Simulation summary

GeS2 glass, reaction S-S + HF → S-F + H-S of one molecule with one S-S bond, at one 2.05 Å bond picked for a low transition state and as typical, with the attacked S bonded to 1 S and 1 Ge, and the leaving S to 1 S and 1 Ge at an angle of 100° to the bond, before the molecule comes; r2SCAN+rVV10 (remark: a learned potential made the glass); Bader charge of the attacked S -0.32 e; Bader charge of the leaving S -0.31 e